Computed values

When SrPt2O6 (space group P-31m, trigonal) is calculated with DFT (r2SCAN), the formation energy is -1.15 eV per atom.